compound & case & method & remark & ¹⁷⁷Hf isotropic hyperfine parameter a_iso [MHz] & axial part (A∥ − A_iso)/2 of the ¹⁷⁷Hf hyperfine tensor [MHz] \\
\hline
monoclinic HfO2 & Mg–Cu defect pair (Mg_Hf–Cu_i), charge +2, spin 1/2, about C1 symmetry, nucleus: Hf with 7 O at 2.06 to 2.18 Å, 2.17 Å from the atom with the most spin & PBEsol on HSE06 geometries & hardly checked against measurements for such a metal; the isotropic part lacks core polarization & -13.5 & -0.33 \\